Simulation summary

Y8SiTe3Se3 (R-3m), neutral Se-on-Te antisite, 30-atom cell | DFT (r2SCAN) | density of states N(E) averaged over approximately E_F ± 0.4 eV: 0.434 states/eV per atom
Ag7In (Fm-3m) | BEEF-vdW | density of states N(E) averaged over approximately E_F ± 0.4 eV: 0.244 states/eV per atom
BNi6Si2 (P31m), point defect Ge_Si, substitution level 1/6 | optB88-vdW | density of states N(E) averaged over approximately E_F ± 0.4 eV: 0.478 states/eV per atom
hexagonal FeMnP, neutral point defect P_Fe, 27-site supercell | DFT-PBEsol | density of states N(E) averaged over approximately E_F ± 0.4 eV: 0.732 states/eV per atom | electron spin polarization in an energy window around E_F: -10.80 % | total magnetic moment per cell: 28.31 μ_B | max. atomic spin moment m_s: 2.654 μ_B